Simulation summary

At the RPA@r2SCAN level, CoAl2 (Fm-3m, cubic) shows an E_form of -0.2 eV per atom.
According to PBEsol, SiCO4 (C222_1, orthorhombic) has an E_form of -1.9 eV per atom.
According to AM05, Sc2CdIn (Fm-3m) has an E_form of -0.4 eV per atom.
According to SevenNet-0 (machine-learned potential), Mg3HgSe4 (Cmmm, orthorhombic) has an E_form of -0.9 eV per atom.
According to r2SCAN-L, TaRhCoZn (I-4m2) has an E_form of -0.4 eV per atom.
At the r²SCAN level, GaAlTe3 (Cc, monoclinic) shows an E_form of -0.5 eV per atom.
At the rVV10 level, Ni2InF8 (C2/m, monoclinic) (remark: not the ground state; doubtful) shows an E_form of -2.0 eV per atom.
At the HSE06 level, Zn2C (P6_3/mmc, hexagonal) shows an E_form of 1.0 eV per atom.
At the LDA level, MgHgZn2S4 (R3m, rhombohedral) shows an E_form of -0.9 eV per atom.
According to LAK, Hf2SiGe (Amm2, orthorhombic) has an E_form of -0.6 eV per atom.
According to r²SCAN, AgCuIn2S4 (I-42m, tetragonal) has an E_form of -0.6 eV per atom.
According to r²SCAN, Cu3Au2Sn (C2/m) has an E_form of 0.0 eV per atom.